DFT results

VSnS₄ [C2/m], atomically thin sheet, 2 layers
functional: r2SCAN+D3(BJ)
cleaving energy: 0.3 J/m²

MnBi₂Se₂Te₂ [R3m], atomically thin sheet, 1 layer
functional: PET-OMat-S+D3(BJ) (machine-learned potential)
cleaving energy: 0.4 J/m²

Sb₂Se₂Te [R3m], atomically thin sheet, 3 layers
functional: PBE+D3(BJ)
cleaving energy: 0.5 J/m²

BP [P6₃/mmc], atomically thin sheet, 1 layer
functional: LDA
cleaving energy: 0.2 J/m²

C₂As₂Te [P3̄m1], atomically thin sheet, 2 layers
functional: PBE+D3(BJ)
cleaving energy: 0.7 J/m²

B₂CTe [P3m1], atomically thin sheet, 3 layers
functional: rev-vdW-DF2
remark: doubtful
cleaving energy: 0.6 J/m²

3R-WS₂, atomically thin sheet, 2 layers
functional: PBE+D3(BJ)
cleaving energy: 0.6 J/m²

GeSSe [P3m1], atomically thin sheet, 1 layer
functional: MACE-MPA-0+D3(BJ) (machine-learned potential)
cleaving energy: 0.5 J/m²

GeBiSbTe₄ [R3m], atomically thin sheet, 2 layers
functional: rev-vdW-DF2
cleaving energy: 0.4 J/m²

NiBr₂ [R3̄m], atomically thin sheet, 1 layer
functional: PBE+D3(BJ)
cleaving energy: 0.3 J/m²

YCI [C2/m], atomically thin sheet, 1 layer
functional: LDA
cleaving energy: 0.2 J/m²

Ga4SeS3 [Cm], sheet, 2 layers
functional: MACE-MPA-0+D3(BJ) (machine-learned potential)
cleaving energy: 0.3 J/m²

ordered In₀.₅Ga₀.₅Se [P3̄m1], atomically thin sheet, 3 layers
functional: PBE+D3(BJ)
cleaving energy: 0.3 J/m²

HfSbCl [P3m1], atomically thin sheet, 1 layer
functional: PBE+D3(BJ)
cleaving energy: 0.4 J/m²

2H-TaS₂, atomically thin sheet, 4 layers
functional: PBE+D3(BJ)
cleaving energy: 0.6 J/m²

WSSe [P3̄m1], atomically thin sheet, 2 layers
functional: GGA-PBE
remark: doubtful: it includes the strain energy of another functional's geometry
cleaving energy: -0.1 J/m²